DFT results

crystal; symmetry; case; functional; ΔEf [eV/atom]
F7 Na3 Zr1; Cm, monoclinic; non-spin-polarized; r2SCAN; -3.53